Calculated properties

Task: estimate the HSE result for vanadium (V, which isn't a vacancy) on Ga's site in InGaZnO4 [P2/m] (Ga and Zn ordered in rows, charge +1, spin 1/2, about Cs symmetry, nucleus: O with 1 V at 1.86 Å, 1 Ga at 1.93 Å and 1 Zn at 2.04 Å, 1.86 Å from the atom with the most spin, mean of 2 alike).
Answer: ¹⁷O isotropic hyperfine coupling constant 1.46 MHz, anisotropic ¹⁷O hyperfine coupling constant b (A∥ = a + 2b) -5.90 MHz, electric quadrupole interaction constant eQV_zz/h of O-17 5.18 MHz, EFG asymmetry (Vxx − Vyy)/Vzz 0.27, atomic spin population (Voronoi partitioning) 0.020 electrons and Np↑ − Np↓ in the atom's PAW sphere 0.007 electrons

Task: estimate the PBEsol on HSE06 geometries result for a complex of N incorporated on the O sublattice and Cu in an interstitial position in quartz (silica) [P3_221] (charge +1, spin 1/2, about C1 symmetry, nucleus: O with 2 Si at 1.63 to 1.67 Å and 1 Cu at 2.31 Å, 2.31 Å from the atom with the most spin).
Answer: ¹⁷O isotropic hyperfine coupling constant -25.7 MHz, anisotropic ¹⁷O hyperfine coupling constant b (A∥ = a + 2b) -8.51 MHz, electric quadrupole interaction constant eQV_zz/h of O-17 -4.50 MHz and atomic spin population (Voronoi partitioning) 0.048 electrons

Q: What does DD-PBE0 on HSE06 geometries give for a complex of Al incorporated on the Hf sublattice and an O vacancy in HfZrO4 (HZO) [Pc] (polar orthorhombic phase, Hf and Zr in alternate (001) planes, charge +2, spin 1/2, on the O site with 2 Hf and 2 Zr at a mean 2.19 Å, about C1 symmetry, nucleus: O with 1 Al at 1.94 Å, 1 Zr at 2.36 Å and 1 Hf at 2.50 Å, with the most spin)?
A: The ¹⁷O isotropic hyperfine coupling constant is -42.5 MHz, the anisotropic ¹⁷O hyperfine coupling constant b (A∥ = a + 2b) is -113 MHz, the electric quadrupole interaction constant eQV_zz/h of O-17 is -12.1 MHz and the atomic spin population (Voronoi partitioning) is 0.738 electrons.

Task: estimate the r2SCAN on HSE06 geometries result for a complex of In incorporated on the Zn sublattice and a Zn vacancy in ZnO (zinc oxide) (charge +1, spin 1, about Cs symmetry, nucleus: O with 4 Zn at 1.95 to 1.98 Å, 3.01 Å from the atom with the most spin, mean of 2 alike) (remark: in a test radical the isotropic part was over 25% off the all-electron value).
Answer: ¹⁷O isotropic hyperfine coupling constant -3.00 MHz and anisotropic ¹⁷O hyperfine coupling constant b (A∥ = a + 2b) -4.27 MHz

Q: What does PBEsol on HSE06 geometries give for a complex of As incorporated on the Si sublattice and O in an interstitial position in 4H-silicon carbide (4H polytype, charge 0, spin 1/2, on the quasi-cubic site of Si, about C1 symmetry, nucleus: O with 1 C at 1.38 Å and 2 Si at 1.63 to 2.06 Å, part of the defect, 1.63 Å from the atom with the most spin) (remark: this charge is never the stable one; probably depends on the cell's size)?
A: The ¹⁷O isotropic hyperfine coupling constant is -38.3 MHz, the anisotropic ¹⁷O hyperfine coupling constant b (A∥ = a + 2b) is -0.34 MHz, the electric quadrupole interaction constant eQV_zz/h of O-17 is -8.60 MHz and the atomic spin population (Voronoi partitioning) is 0.010 electrons.

Q: What does HSE give for a complex of a native O interstitial and a native O interstitial in α-alumina (charge -1, spin 1/2, about C1 symmetry, nucleus: O with 3 Al at 1.80 to 1.86 Å, 2.19 Å from the atom with the most spin) (remark: this charge is never the stable one)?
A: The ¹⁷O isotropic hyperfine coupling constant is -14.7 MHz, the anisotropic ¹⁷O hyperfine coupling constant b (A∥ = a + 2b) is -9.71 MHz, the electric quadrupole interaction constant eQV_zz/h of O-17 is 3.94 MHz, the EFG asymmetry (Vxx − Vyy)/Vzz is 0.44, the atomic spin population (Voronoi partitioning) is 0.051 electrons and the s-orbital spin population in the atom's PAW sphere is 0.002 electrons.

Q: What does DD-PBE0 on HSE06 geometries give for C incorporated on the O sublattice in HfO2 (hafnium oxide) [Pca2_1] (charge -1, spin 1/2, on the O site with 4 Hf at a mean 2.18 Å, about C1 symmetry, nucleus: O with 3 Hf at 2.09 to 2.12 Å, 4.26 Å from the atom with the most spin) (remark: the electron may be partly the host's own)?
A: The ¹⁷O isotropic hyperfine coupling constant is -9.72 MHz, the anisotropic ¹⁷O hyperfine coupling constant b (A∥ = a + 2b) is -2.71 MHz, the electric quadrupole interaction constant eQV_zz/h of O-17 is 1.84 MHz and the atomic spin population (Voronoi partitioning) is 0.015 electrons.

Task: estimate the HSE result for a complex of an O-on-N antisite and H in an interstitial position in Si2N2O (disilicon dinitride oxide) [Cmc2_1] (charge -1, spin 1/2, about C1 symmetry, nucleus: O with 2 Si at 1.66 to 1.76 Å, 1.76 Å from the atom with the most spin) (remark: this charge is never the stable one).
Answer: ¹⁷O isotropic hyperfine coupling constant -91.0 MHz, anisotropic ¹⁷O hyperfine coupling constant b (A∥ = a + 2b) -33.2 MHz, electric quadrupole interaction constant eQV_zz/h of O-17 3.51 MHz, EFG asymmetry (Vxx − Vyy)/Vzz 0.66, atomic spin population (Voronoi partitioning) 0.191 electrons and s-orbital spin population in the atom's PAW sphere 0.011 electrons

Q: What does PBEsol on HSE06 geometries give for C on O's site next to a vacancy of O in beta-Ga2O3 [C2/m] (charge +1, spin 1/2, on the O site with 3 Ga at a mean 1.91 Å and the O site with 4 Ga at a mean 2.01 Å, about Cs symmetry, nucleus: O with 3 Ga at 1.82 to 1.96 Å, 2.82 Å from the atom with the most spin, mean of 2 alike) (remark: this charge is never the stable one)?
A: The ¹⁷O isotropic hyperfine coupling constant is -26.0 MHz, the anisotropic ¹⁷O hyperfine coupling constant b (A∥ = a + 2b) is -4.24 MHz, the electric quadrupole interaction constant eQV_zz/h of O-17 is 6.46 MHz and the atomic spin population (Voronoi partitioning) is 0.029 electrons.

Task: estimate the PBEsol on HSE06 geometries result for a vacancy of O in rutile TiO2 [P42/mnm] (charge +1, spin 1/2, about Cs symmetry, nucleus: O with 3 Ti at 1.75 to 2.03 Å, 2.03 Å from the atom with the most spin) (remark: the defect's images may have set the spin's place; its structure isn't quite that of the measured centre).
Answer: ¹⁷O isotropic hyperfine coupling constant 4.03 MHz, anisotropic ¹⁷O hyperfine coupling constant b (A∥ = a + 2b) -1.48 MHz, electric quadrupole interaction constant eQV_zz/h of O-17 1.04 MHz and atomic spin population (Voronoi partitioning) 0.011 electrons

Task: estimate the DD-PBE0 on HSE06 geometries result for C on La's site in hexagonal La2O3 [P-3m1] (charge +3, spin 1, about C1 symmetry, nucleus: O with 4 La at 2.34 to 2.43 Å, 6.4 Å from the atom with the most spin) (remark: a lower, rearranged state exists; not fully relaxed).
Answer: ¹⁷O isotropic hyperfine coupling constant -2.32 MHz, anisotropic ¹⁷O hyperfine coupling constant b (A∥ = a + 2b) -3.04 MHz, electric quadrupole interaction constant eQV_zz/h of O-17 -0.72 MHz and atomic spin population (Voronoi partitioning) 0.033 electrons

Task: estimate the DD-PBE0 on HSE06 geometries result for C incorporated on the O sublattice in monoclinic zirconia (charge +1, spin 1/2, on the O site with 3 Zr at a mean 2.09 Å, about C1 symmetry, nucleus: O with 3 Zr at 2.05 to 2.13 Å, 2.72 Å from the atom with the most spin) (remark: this charge is never the stable one).
Answer: ¹⁷O isotropic hyperfine coupling constant -12.2 MHz, anisotropic ¹⁷O hyperfine coupling constant b (A∥ = a + 2b) -6.38 MHz, electric quadrupole interaction constant eQV_zz/h of O-17 0.73 MHz and atomic spin population (Voronoi partitioning) 0.042 electrons

Q: What does DD-PBE0 on HSE06 geometries give for Ga on In's site next to a vacancy of In in bixbyite In2O3 [Ia-3] (charge 0, spin 1/2, on the In site with 6 O at a mean 2.19 Å and the In site with 6 O at a mean 2.19 Å, about C1 symmetry, nucleus: O with 4 In at 2.17 to 2.23 Å, 3.6 Å from the atom with the most spin)?
A: The ¹⁷O isotropic hyperfine coupling constant is -5.09 MHz, the anisotropic ¹⁷O hyperfine coupling constant b (A∥ = a + 2b) is -3.36 MHz, the electric quadrupole interaction constant eQV_zz/h of O-17 is -1.11 MHz and the atomic spin population (Voronoi partitioning) is 0.018 electrons.

Q: What does r2SCAN on HSE06 geometries give for C on O's site in MgO [Fm-3m] (charge -1, spin 1/2, about D3d symmetry, nucleus: O with 6 Mg at 2.10 to 2.11 Å, 5.95 Å from the atom with the most spin, mean of 6 alike) (remark: in a test radical the isotropic part was over 25% off the all-electron value)?
A: The ¹⁷O isotropic hyperfine coupling constant is -0.53 MHz and the anisotropic ¹⁷O hyperfine coupling constant b (A∥ = a + 2b) is -0.21 MHz.